{"compound": "triclinic KBr3", "space_group": "P-1", "method": "PBEsol", "volume [Å³/atom]": 37.6}
{"compound": "monoclinic CsSnF2Br", "space_group": "Cm", "method": "PBEsol", "remark": "without LO-TO splitting", "highest zone-center phonon [cm-1]": 388}
{"compound": "trigonal Sr3SSe2", "space_group": "P-3m1", "system": "[1-100] axis strained uniaxially by +1%", "method": "optB86b-vdW", "volume [Å³/atom]": 29.4}
{"compound": "tetragonal Ir4Ni2AlIn5", "space_group": "I4/mmm", "method": "PBEsol", "bulk modulus [GPa]": 180}
{"compound": "tetragonal LuScCu2O2Te2", "space_group": "P4mm", "method": "optPBE-vdW", "lowest optical phonon at the zone centre (negative if imaginary) [cm⁻¹]": 41.22}
{"compound": "tetragonal MgCd2Sn2Te5", "space_group": "I-4m2", "method": "AM05", "volume [Å³/atom]": 38.3}
{"compound": "orthorhombic CrMo2Si", "space_group": "Ama2", "method": "BEEF-vdW", "formation energy [eV/atom]": -0.27}
{"compound": "YB2C2", "space_group": "I4/mcm", "method": "PET-MAD-S 1.6 (machine-learned potential)", "formation energy [eV/atom]": -0.58}